Calculated properties

[PET-OMat-S (machine-learned potential)] BaZnGe3 [I4mm] (remark: without LO-TO splitting): highest-frequency Γ mode without LO–TO splitting = 177 cm-1
[GGA-PBEsol] In5NP3As [R3m] (remark: without LO-TO splitting): highest-frequency Γ mode without LO–TO splitting = 495 cm-1
[GGA-PBEsol] InGa4PAs4 [Imm2] (remark: without LO-TO splitting): highest-frequency Γ mode without LO–TO splitting = 341 cm-1
[GGA-PBEsol] ZnBi2F8 [C2/m] (remark: without LO-TO splitting): highest-frequency Γ mode without LO–TO splitting = 520 cm-1
[GGA-PBEsol] BaPtTeO6 [P312] (remark: without LO-TO splitting): highest-frequency Γ mode without LO–TO splitting = 650 cm-1
[SevenNet-0 (machine-learned potential)] Ti4RuFe3 [P4/mmm] (remark: without LO-TO splitting): highest-frequency Γ mode without LO–TO splitting = 298 cm-1
[GGA-PBEsol] AuGaSe2 [P42/m] (remark: without LO-TO splitting): highest-frequency Γ mode without LO–TO splitting = 279 cm-1
[GGA-PBEsol] Ti3CrRu4 [P4/mmm] (remark: without LO-TO splitting): highest-frequency Γ mode without LO–TO splitting = 356 cm-1
[MACE-MPA-0 (machine-learned potential)] NbRh8 [I4/mmm] (remark: without LO-TO splitting): highest-frequency Γ mode without LO–TO splitting = 207 cm-1
[GGA-PBEsol] Ca2Ir2Ga [Immm] (remark: without LO-TO splitting): highest-frequency Γ mode without LO–TO splitting = 235 cm-1
[GGA-PBEsol] YRhBi2 [C2/m] (remark: without LO-TO splitting): highest-frequency Γ mode without LO–TO splitting = 152 cm-1
[GGA-PBEsol] PdAu3In [Cmcm] (remark: without LO-TO splitting): highest-frequency Γ mode without LO–TO splitting = 161 cm-1
[PET-OMAD-S (machine-learned potential)] SrCaAuZn [Amm2] (remark: without LO-TO splitting): highest-frequency Γ mode without LO–TO splitting = 164 cm-1
[rVV10] Ta2MoS5Se [Cm] (remark: without LO-TO splitting): highest-frequency Γ mode without LO–TO splitting = 374 cm-1
[GGA-PBEsol] TiMnRuAl [F-43m] (remark: without LO-TO splitting): highest-frequency Γ mode without LO–TO splitting = 337 cm-1
[GGA-PBEsol] Cd3Zn2S3Te2 [I-4m2] (remark: without LO-TO splitting): highest-frequency Γ mode without LO–TO splitting = 279 cm-1